Simulation summary

We ran DFT (r2SCAN) on heavily zinc-doped GaN (P63mc, 6.25% of the gallium replaced, 2.7×10²¹ dopant atoms/cm³) (periodic array of neutral dopants, at the undoped r2SCAN lattice, site symmetry 3m) (remark: not checked against measurements) and found that its mean nearest-neighbor distance of Zn is 1.996 Å, its shortest nearest-neighbor distance of Zn is 1.988 Å, its longest nearest-neighbor distance of Zn is 1.999 Å, its displacement of Zn from the lattice site is 0.03 Å and its mean nearest-neighbor distance of the replaced atom in the undoped host is 1.948 Å.